Computed values

| compound | symmetry | case | theory | remark | result | observed |
|---|---|---|---|---|---|---|
| Cu₃VSe₂S₂ | Cmm2 | - | DFT (PBEsol) | - | formation energy -0.6 eV atom⁻¹ | - |
| MgZnSSe(112̄0) slab | P3m1 | 7.9 Å thick | DFT (PBEsol) | - | ionization energy 6.2 eV | - |
| ZrTiSn2S8 | - | sheet | DFT (PBE) | - | calculated VBM–CBM gap 0.2 eV | - |
| Li₂TaNbO₆(112̄0) slab | R3̄ | 5.2 Å thick | DFT (PBE) | doubtful: the cells may differ in a second way, such as a distortion that only some of them made, so their differences needn't come from the stated change | mean NN distance 1.883 angstrom; slab thickness d between the centres of the outermost atoms 4.788 angstrom; minimum interatomic distance 1.781 angstrom | - |
| Ta₂VC₃(010) slab | Immm | 10.9 Å thick | DFT (PBE) | - | density of states N(E) averaged over approximately EF ± 0.2 eV 0.441 states/eV per atom | - |
| Hf₂ZrSe₅Te | - | neutral Te(Se) defect (site 3 of 5) in a sheet, 27 atoms per supercell, pure elements as reference | DFT (PBE) | doubtful: it includes the strain energy of another functional's geometry | E_f 0.8 eV | - |
| BaSr2Ti3O9 | P-3m1 | Ni substituting for Ti (site 1 of 2), 11.1% Ni | DFT (PBE) | - | unit-cell parameter a 5.608 angstrom; c 6.853 angstrom; average distance from the impurity site to the 6 nearest atoms 1.943 angstrom; change in cell volume per atom -0.770 % | - |
| Ti₄Ta₂NbMoC₈ | Pm | - | DFT (r2SCAN) | - | formation energy -0.8 eV atom⁻¹ | - |
| B1 niobium carbide(001) slab | - | 9.0 Å thick | DFT (r2SCAN) | doubtful: it includes the strain energy of another functional's geometry | E_surf 1.4 J/m2 | NbC (Fm-3m): mean surface energy 2.35 J/m² |
| ordered MoS₁.₅Se₀.₅ | P3m1 | neutral Mo(S) defect (site 3 of 3), 24-atom supercell | DFT (PBEsol) | doubtful | net spin magnetisation per cell 2 μ_B; largest local magnetic moment (spin contribution) 1.357 μ_B | - |
| Pd₂Pt₄Ge₃(010) slab | Amm2 | 17.4 Å thick | DFT (LDA) | - | vacuum work function 5.3 eV | - |
| ordered CdAs₀.₅P₁.₅ | C2 | - | DFT (r2SCAN) | - | atomic volume 23 Å^3/atom | - |
| HfZrTi₂N₄O₂ | P1 | - | DFT (PBEsol) | - | CBM effective mass 1.41 mₑ | - |
| Mg₆CuSb | Amm2 | In(Mg) defect (next to 10 Mg and 2 Sb), dopant: In, 8.33% | DFT (r2SCAN) | - | density of states N(E) averaged over approximately EF ± 0.4 eV 0.307 states/eV per atom | - |
| Ca2PI | R-3m | (11-20) surface, 4.3 Å film | DFT (r2SCAN) | - | E_vac − E_CBM 2.1 eV | - |
| Bi₃SbSe₃Te₃ | Pm | ultrathin sheet, 2L | r²SCAN+D3(BJ) | doubtful | E_vac − E_CBM 5.0 eV | - |
| Ba₄H₃FCl₄ | I4̄2m | - | PET-MAD-S 1.6 (machine-learned potential) | - | formation energy -2.3 eV atom⁻¹ | - |
| aluminum arsenide (AlAs) | - | Sb(As) defect, substitution level 1/16 | DFT (LDA) | doubtful: it includes the strain energy of another functional's geometry | substitution energy 0.9 eV | - |
| L10 PdPt | P4/mmm | (101) surface, 9.0 Å film | DFT (PBE) | doubtful: it includes the strain energy of another functional's geometry | E_surf 1.3 J/m2 | - |
| ZrFe₆Si₆ | P6/mmm | - | MACE-MPA-0 (machine-learned potential) | not the ground state | atomic volume 12 Å^3/atom | - |
| ScInGaN₃(112̄0) slab | P3m1 | 4.8 Å thick | RPBE | doubtful: it includes the strain energy of another functional's geometry | E_surf 1.8 J/m2 | - |
| Ta2Nb3N5 | Amm2 | - | PET-MAD-S 1.6 (machine-learned potential) | - | isotropic shear modulus μ (Hill approximation) 211.0 GPa; aggregate Young's modulus Y (VRH) 501.5 GPa | - |
| D03 triiron silicide(110) slab | - | 4.0 Å thick | DFT (LDA) | - | magnetization M 1.8 μB per atom | - |
| Ta₂MoCo(110) slab | Fm3̄m | 6.7 Å thick | DFT (LDA) | - | density of states N(E) averaged over approximately EF ± 0.2 eV 1.053 states/eV per atom; spin polarization ratio near the Fermi energy -0.92 %; largest local magnetic moment (spin contribution) 0.646 μ_B | - |